Task: estimate the HSE06 result for Ba on Hf's site next to Nb on Hf's site in monoclinic HfO2 (space group P21/c) (charge 0, spin 1/2, about C1 symmetry, nucleus: Hf with 7 O at 2.03 to 2.22 Å, 2.17 Å from the atom with the most spin) (remark: this charge is never the stable one; the isotropic part lacks core polarization).
Answer: isotropic component of the ¹⁷⁷Hf hyperfine tensor -9.73 MHz and ¹⁷⁷Hf anisotropic hyperfine parameter b (A∥ = a + 2b) -0.54 MHz